GaAs, silicon atom occupying a gallium lattice site complexed with an oxygen atom occupying an arsenic lattice site, charge +2, Cs symmetry, local vibrational mode: the highest of 4, shared by the defect's O and Si
functional: r²SCAN
²⁸Si→³⁰Si isotope shift of the harmonic frequency for the defect's Si atom: -10.1 cm-1
harmonic wavenumber shift Δν on substituting ¹⁸O for ¹⁶O at the defect's oxygen site: -30.8 cm-1

cubic diamond (C), carbon self-interstitial complexed with substitutional germanium, charge -1, Cs symmetry, local vibrational mode: the 2nd highest of 5 found about its light atoms
functional: r²SCAN
remark: the defect has a further local mode, which wasn't calculated
harmonic isotopic shift Δν relative to ¹²C on ¹³C labeling of the defect's C atom: -33.6 cm-1

β-SiC, hydrogen in an interstitial position complexed with a silicon vacancy defect, 3C polytype, charge -1, C3v symmetry, local vibrational mode: the highest of 2, mainly a stretch of C-H
functional: r²SCAN
deuterium isotopic shift Δν in the harmonic approximation (D substituted for the defect H): -801.7 cm-1
harmonic H/D frequency ratio with the defect's H replaced by D: 1.364
¹²C→¹³C isotope shift of the harmonic frequency for one C atom 1.10 Å from the defect's H: -8.3 cm-1

c-In2O3, silicon atom occupying an indium lattice site complexed with a germanium atom occupying an indium lattice site, charge +2, C1 symmetry, local vibrational mode: the highest of 5 found about its light atoms, mainly a stretch of O-Si
functional: r²SCAN
remark: its lab check passed, but had no case like this
²⁸Si→³⁰Si isotope shift of the harmonic frequency for the defect's Si atom: -6.6 cm-1
Δω_harm (¹⁶O → ¹⁸O at an O site 1.67 Å from the defect Si): -30.2 cm-1

Ge, hydrogen in an interstitial position complexed with substitutional bismuth, at the measured lattice, charge 0, C3v symmetry, local vibrational mode: the highest of 2, mainly a stretch of Ge-H
functional: r²SCAN
remark: the cell may be too small
deuterium isotopic shift Δν in the harmonic approximation (D substituted for the defect H): -525.5 cm-1
harmonic H/D frequency ratio with the defect's H replaced by D: 1.407

rutile GeO2 in P42/mnm, F on O's site next to Si on Ge's site, charge +1, C2v symmetry, local vibrational mode: the highest of 2, mostly of atoms other than the defect's Si and F
functional: r²SCAN
remark: its lab check passed, but had no case like this; may lie within the host's longitudinal optical band
²⁸Si→³⁰Si isotope shift of the harmonic frequency for the defect's Si atom: -2.2 cm-1
Δω_harm (¹⁶O → ¹⁸O at an O site 1.70 Å from the defect Si): -28.3 cm-1